DFT results

When CuAlAsBr (I212121, #24) ((001)-plane biaxial strain: +1.6%) is calculated with PBE, the volume is 26.2 Å³/atom.
When MnFe2Pd3Ni6 (Pmm2, #25) is calculated with PBEsol, the net magnetic moment is 1.18 μB/atom.
When SnSi3C2Ge2 (P3m1, #156) is calculated with rVV10, the formation energy is 0.21 eV/atom.
We ran GFN1-xTB (tight binding) on GeSi3 (R3m) (-1.5% biaxial strain in the (0001) plane) and found that its lowest optical phonon at the zone centre (negative if imaginary) is 78.25 cm⁻¹.